Simulation summary

| Crystal | Symmetry | System | Functional | Remark | Result |
|---|---|---|---|---|---|
| oxygen vacancy in amorphous Ga–Zn–O (Ga:Zn = 2:1) | - | 168-atom supercell, sample 4 | r²SCAN | a learned potential made the glass; not checked against measurements | macroscopic migration barrier, highest saddle on the easiest long-range path minus deepest-site energy, q = +2 1.41 eV |
| the reaction SiI3N(C(CH3)(NCH(CH3)2))(CH(CH3)2)* → SiI2N(C(CH3)(NCH(CH3)2))(CH(CH3)2)* + I* on Ni-terminated δ-Ni2Si(100) (axes b < a < c) | - | - | harmonic transition-state theory on r2SCAN+rVV10//rev-vdW-DF2 | the same calculation in rev-vdW-DF2 missed its lab check on barriers; a lower, chelated state may have been missed; further bonds break past the saddle | log10 of the forward rate constant in s⁻¹ at 200 °C 11.2; log10 of the forward rate constant in s⁻¹ at 300 °C 11.4; log10 of the forward rate constant in s⁻¹ at 400 °C 11.6 |
| gas-phase dissociation BCl3(OMe2) → BCl3 + Me2O | - | - | PBE0-D3(BJ)//ωB97X-D3(BJ) | not checked against measurements | bond dissociation energy at 0 K 0.48 eV |
| ZrO2 | P42/nmc | Pd on Zr's site | r²SCAN | - | r_min(Pd–O), charge state q = -2 1.95 Å; magnitude of the Pd displacement from its lattice site for defect charge -2 1.05 Å; r_min(Pd–O), charge state q = -3 2.07 Å; magnitude of the Pd displacement from its lattice site for defect charge -3 1.01 Å; r_min(Pd–O), charge state q = -4 2.01 Å; magnitude of the Pd displacement from its lattice site for defect charge -4 1.13 Å |
| V_O with added H near the a-HfO2/a-InGaZnO4 interface | - | 1.1 Å deep in a-HfO2, measured from interface 1 | r²SCAN | one site in one model; includes a wider rearrangement of the stack; not checked against measurements | energy required to remove the H atom to a free neutral atom at fixed defect charge +1 4.20 eV |
| bare Si(001)-2×1 surface | - | reaction SiH2Cl2(g) → SiHCl2* + H* (dissociative adsorption; SiHCl2 goes to the As atom and H to the Si atom) at the two atoms of one dimer (bare Si and bare As), surface supercell of 2.36 nm² | r2SCAN+rVV10 | - | Si-As internuclear distance across the new bond in the optimized product structure 2.36 Å; H-Si internuclear distance across the new bond in the optimized product structure 1.49 Å |
| ZnInGaO4 | R3m | yttrium substitutional on indium (Y_In) | DD-RSH-CAM | not converged with the cell's size; the carriers may be the host's own; a charge may not be stable | zero-phonon energy for electron capture at a centre of charge +1 3.36 eV; relaxation energy E_rel (electron capture, initial charge +1) 1.35 eV; average vibrational quantum for electron capture by a centre of charge +1 40 meV; S (Huang–Rhys, lower bound) for e⁻ capture at q = +1 34.0; configuration-coordinate crossing-point barrier for electron capture by the +1 charge state 0.76 eV; free-to-bound emission peak (radiative electron capture, initial q = +1) 2.02 eV |
| gas-phase dissociation GeMe(OH)3 → Ge(OH)3 + CH3 | - | - | PBE0-D3(BJ)//ωB97X-D3(BJ) | not checked against measurements | bond dissociation energy at 0 K 3.38 eV |
| gas-phase reaction PtCl2(PMe3)2 → PtCl2(PMe3) + PMe3 | - | - | a collision-limit estimate on PBE0-D3(BJ) | not checked against measurements | upper bound on log10(k∞/s⁻¹) at 200 °C -4.2; upper bound on log10(k∞/s⁻¹) at 300 °C -0.1; upper bound on log10(k∞/s⁻¹) at 400 °C 2.8 |
| the gas-phase reaction CrF3 → CrF2 + F | - | - | ωB97M-V//PBE0-D3(BJ) | - | reaction enthalpy for bond cleavage at 298 K 443.6 kJ/mol; Gibbs free energy change of the reaction at 298 K and 1 bar 403 kJ/mol; Gibbs free energy change of the reaction at 500 K and 1 bar 375 kJ/mol; Gibbs free energy change of the reaction at 700 K and 1 bar 347 kJ/mol |
| a free-standing (100) film of 6 cation layers cut from polar orthorhombic (Pca21) HfO2 | - | polar axis c, at +1.5% biaxial strain, bare | r2SCAN on r2SCAN+rVV10 geometries | not checked against measurements; it may have no barrier to the lower form; only metastable | surface energy γ (mean of both faces, relative to the equally strained crystal) 1.69 J/m²; relative energy (unstrained monoclinic P21/c bulk taken as zero) 533.3 meV per cation; magnitude of the vacuum potential step across the slab 0.00 eV |
| Sc-doped layered hexagonal AlN (8.33% of cation sites, layers held flat) | - | -1% biaxial strain relative to the wurtzite phase's (0001) plane, one Al44Sc4N48 SQS cell | r2SCAN+rVV10 | the same calculation in HSE06 missed its lab check | calculated E_gap (counting any defect levels) 3.03 eV |
| TiF4* on TiSi2(131) (C54 phase, Si/Ti termination, cell with a < b < c) | - | - | detailed balance with unit sticking on rev-vdW-DF2 | this method missed its lab check on binding energies; some starts fell apart, so it may be short-lived | log10 k_des (s⁻¹) at 200 °C -10.0; log10 k_des (s⁻¹) at 300 °C -5.4; log10 k_des (s⁻¹) at 400 °C -2.2 |
| Si(100)-(2×1), with one F on each dimer atom | - | C atom (in C5H5N; bonded to H, N and C, and to Si of the surface) of reacted pyridine (inserted into a surface Si-Si bond), coverage 0.85 per nm² | r2SCAN+rVV10 | other products may be lower | C–H bond length 1.10 Å; C–N bond length 1.47 Å; carbon–carbon bond length 1.49 Å; interatomic distance of the C-Si bond (adsorbate to substrate) 1.96 Å; Δz above the uppermost heavy atom of the adsorbate-free surface -0.1 Å |
| an O vacancy with added Cl near the interface of amorphous SiO2 on amorphous InGaZnO4 (model 2) | - | 1.2 Å into the amorphous InGaZnO4 from interface 1 | HSE06 | one site in one model; shallow levels aren't counted | stable charge state q for any E_F in the a-InGaZnO4 gap 1 e |
| wurtzite-structure AlN containing 16.7 at.% calcium and 8.33 at.% tantalum relative to total cations | - | 0 GPa, Al36Ca8Ta4N48 quasirandom supercell, single configuration | r²SCAN | the same calculation in r2SCAN+rVV10 missed its lab check | optical dielectric constant normal to the c-axis 4.79; ε∞ (E ∥ c) 4.95 |
| Ru(0001) (clean surface) | - | O atom (in C9H9O3Ru; bonded to C; one of 3 alike) of the adsorbed product of the step Ru(dmbd)(CO)3 → C9H9O3Ru* + H* (Ru(dmbd)(CO)3 dissociates at a C-H bond of one of the diene's methyls; dmbd = 2,3-dimethylbutadiene), at a coverage of 0.99/nm² | r2SCAN ΔSCF on r2SCAN+rVV10 geometries | not checked against measurements; the product may have lower forms; a charge-transfer final state, so the main line may lie higher | vacuum-referenced O 1s BE shift (WF of the adsorbate-free surface added) from O bound to C in Ru(DMBD)(CO)3 vapor -0.73 eV; final-state (screening) part of the O 1s shift (relative to O bonded to C in gaseous Ru(dmbd)(CO)3, after adding the adsorbate-free surface's work function) -1.93 eV |
| defect complex of Sn_In and H near the interface of amorphous HfO2 on amorphous In2O3 | - | 0.3 Å deep in a-In2O3, measured from interface 1 | HSE06 | one site in one model; its depth differs with its charge | total spin magnetic moment (q = +2) 0.00 μ_B |
| bond scission of adsorbed OBO that gives BO* and O* on rhodium (211) | - | - | optB88-vdW//rev-vdW-DF2 | the same calculation in rev-vdW-DF2 missed its lab check; the barrier may be too low, as DFT didn't follow the whole path | forward barrier E_a,fwd, referenced to the adsorbed reactant 1.57 eV |
| α-GeTe | R3m | potassium in an interstitial position (K_i) | HSE06 | the guest may have taken a host atom's site; this charge state isn't settled | r_min(K–Ge), charge state q = +1 3.06 Å; r_min(K–Te), charge state q = -1 3.22 Å |
| otherwise clean GaP(001) with the (2×4) mixed-dimer reconstruction | - | reaction H* + H* → H2(g) (recombinative desorption) at the two atoms of one dimer (Ga-H and P-H), surface supercell of 2.36 nm² | transition-state theory on RPBE//r2SCAN+rVV10 | r2SCAN+rVV10 missed its lab check on barriers; a higher saddle may lie on the way; the surface rearranged as it relaxed | log10(k/s⁻¹) at 400 °C 3.7; log10(k/s⁻¹) at 550 °C 5.4; log10(k/s⁻¹) at 700 °C 6.6 |
| clean Si(001)-2×1, strained by −1.5% in its plane | - | reaction Ge (second layer) + Si (top layer) → Ge (top layer) + Si (second layer) (direct exchange between the top two layers; the two bonded atoms swap places directly, with no adatom or vacancy to help), 2.29 nm² cell | r2SCAN+rVV10 | not checked against measurements; a bare dimer is flat rather than buckled in some state | reaction energy (negative = exothermic) -0.20 eV; ΔE_r to the product at the lowest-energy site found -0.35 eV |
| Ti2AlC | P6_3/mmc | bound B–vacancy pair, with the vacancy on the Al site,, 4 Al and 4 Ti around B, counting Al vacancy formation relative to pure Al, B chemical potential set by its α-rhombohedral phase | PBEsol on rescaled r2SCAN geometries | not checked against measurements | dissolution energy neglecting zero-point vibrations 2.41 eV |
| β-Si3N4 | - | iron substitutional on silicon (Fe_Si), charge -2, spin 2, about Cs symmetry, nucleus: Fe with 4 N at 1.95 to 1.97 Å, part of the defect and with the most spin | DD-PBE0 on HSE06 geometries | transition-metal guests' couplings missed their lab check; the orbital term is left out, and may be large | ⁵⁷Fe Fermi contact coupling -14.9 MHz; ⁵⁷Fe dipolar hyperfine parameter A_dip (A∥ = A_iso + 2A_dip) -5.48 MHz |